Compound, System, Functional, Remark, Result
gas-phase reaction TeH(NiPr2) → TeH(NHiPr) + propene, -, transition-state theory on CCSD(T)//PBE0-D3(BJ), not checked against measurements, "log10 of the first-order rate coefficient at the high-pressure limit, in s⁻¹, at 200 °C -15.5; log10 of the first-order rate coefficient at the high-pressure limit, in s⁻¹, at 300 °C -10.4; log10 of the first-order rate coefficient at the high-pressure limit, in s⁻¹, at 400 °C -6.8"
CNH2 adsorbed on Si-terminated C49-TiSi2(021) (axes a < c < b), -, rev-vdW-DF2, -, sum of net atomic Bader charges over the adsorbate -1.84 e; ΔΦ upon adsorption (1 adsorbate per 1.36 nm²) -0.61 eV; highest harmonic vibrational frequency of the adsorbate 3391 cm⁻¹
homogeneous gas-phase protolytic reaction between NbF5 and N2H4 producing Nb(NH2NH)F4 and HF, -, r²SCAN-D4//ωB97X-D3(BJ), the same calculation in ωB97M-V missed its lab check on transition metals' reaction enthalpies, reaction enthalpy ΔHr (298 K) 20.3 kJ mol⁻¹
CH3C(CH)(CH3)NH2 adsorbate on Ir(111), -, optB88-vdW//rev-vdW-DF2, the same calculation in rev-vdW-DF2 missed its lab check, formation energy w.r.t. CH4(g) + NH3(g) + H2(g) 1.59 eV
180° domain wall on the (010) plane of Pca2_1 Hf0.5Zr0.5O2, "with the tetragonal pattern reversed and the polar layers shifted by half a cell, cations ordered in planes that alternate along c, at +1% biaxial strain across the polar axis", HSE06 on r²SCAN+rVV10 geometries, not checked against measurements; the cell's two walls differ, "domain wall energy density 328.2 mJ/m²; wall-migration barrier for the entire wall advancing one step, each O staying in its own cation tetrahedron 217.4 mJ/m²"
"Si(100)-(2×1), with one H on each dimer atom", "etch step (*Si)2(*SiH)CF + HF(g) → (*Si)(*SiH)CHF + *SiF (HF breaking the C-Si back bond; C in place of the reacting Si atom), 1.18 nm² cell", HSE06-D3(BJ)//r²SCAN+rVV10, r2SCAN+rVV10 missed its lab check on barriers, energy barrier from the adsorbed reactants to the transition state 1.84 eV; TS energy relative to isolated reactants 1.51 eV; backward barrier 2.31 eV
aqueous cleavage of the Ge-O bond of Ge(OH)2F-OSiH3 (a cluster model of SiGe's oxide) by H2O2 (keeping its O-O bond), "plus 3 explicit H2O, etchant conc. 1 M, proceeding associatively", ωB97M-V/SMD//B3LYP-D4, this method missed its lab check, gas-phase electronic component of the free-energy barrier at 25 °C -69.2 kJ mol⁻¹; continuum solvation component of the Gibbs free energy barrier at 25 °C 57.5 kJ mol⁻¹; ΔZPE term of the free-energy barrier ΔG‡ at 25 °C 6.8 kJ mol⁻¹; thermal enthalpy contribution to the Gibbs free energy of activation at 25 °C -3.1 kJ mol⁻¹; -TΔS term in the Gibbs free energy barrier at 25 °C 59.9 kJ mol⁻¹
gaseous AgS⁺, "triplet, cation of: silver monosulfide", ωB97X-D3(BJ), -, distance between Ag and S 2.399 angstrom
transition structure for gas-phase silyl-group transfer between TaF5 and Si2H6 to form Ta(SiH3)F4 and SiH3F, S = 0 pathway, ωB97X-D3(BJ), -, interatomic distance R(Si-F) of the incipient bond 1.72 angstrom; Si–F Mayer bond order (forming bond) 0.72
(101)-oriented α-cristobalite SiO2 with 4.9 single surface silanol groups per square nanometer, "etch step (*O)Si(CH3)3 + HF(g) + NH3(g) → *OH + NH3(g) + SiF(CH3)3(g) (HF breaking the last Si-O back bond, with NH3 as the proton's relay), computational cell spanning 1.63 nm² in the surface plane", HSE06-D3(BJ)//r²SCAN+rVV10 with a CCSD(T) cluster correction, not checked against measurements, energy change on co-adsorbing the two unreacted molecules (negative means bound) -1.51 eV
gaseous SnCl4(NH3)⁺, "doublet, cation of: amminetetrachlorotin", ωB97X-D3(BJ), -, maximum Hirshfeld spin population on a single Cl atom 0.65; Hirshfeld spin population on coordinated ammonia 0.00
bare W(110), "reaction HfCl4 → HfCl3* + Cl* at a full inhibitor layer of methanesulfonic acid (bound by MeSO3H → CH3SO3* + ½ H2; 6.1 per nm²), less one molecule per cell,, 1.48 nm² cell", rev-vdW-DF2//r²SCAN+rVV10, "not checked against measurements; from a constrained structure, not a true saddle; the inhibitors move aside, over an unknown barrier; the top may be a constrained point on the way into the layer", "ETS relative to the separated reactants -0.31 eV; ΔE‡ shift of the TS level by the inhibitor (inhibited − uninhibited, best site on each) 2.31 eV"
non-crystalline InGaZnO4 formed by cooling at 270 kelvin per picosecond, "Zn atom (bonded to 4 O at 1.94 to 2.02 Å), melt-quench model no. 6, without defects", HSE06 on r²SCAN geometries, "such values missed their lab check; a learned potential made the glass; the sign means little, as η is near 1", ⁶⁷Zn C_Q -19.1 MHz
tetragonal (P42/nmc) HfO2:Ba with Ba at a cation-site fraction of 3.12% and compensating V_O at an O-site fraction of 1.56%, "polar-phase (111) in-plane lattice, ε∥ = -2%, this phase in its lowest-energy epitaxial orientation, single quasirandom Hf31BaO63 supercell", DFT (LDA), "the same calculation in r2SCAN+rVV10 missed its lab check; the tetragonal cell is distorted, and is tetragonal only on average", relative energy with respect to the ferroelectric Pca2_1 film 23.8 meV per formula unit
isolated neutral Li–As atom pair, "lowest state found, referenced to the free atoms", scalar-relativistic r²SCAN, not checked against measurements, interaction energy at a separation of 1.4 Å 5.266 eV; interaction energy at a separation of 1.5 Å 3.286 eV; interaction energy at a separation of 1.6 Å 1.803 eV; interaction energy at a separation of 1.8 Å 0.022 eV; interaction energy at a separation of 2 Å -1.080 eV
O2 adsorbate on Cu(111), -, detailed balance with unit sticking on rev-vdW-DF2, this method missed its lab check on binding energies, log10 of the desorption rate constant in s⁻¹ at 200 °C 6.3; log10 of the desorption rate constant in s⁻¹ at 300 °C 8.0; log10 of the desorption rate constant in s⁻¹ at 400 °C 9.2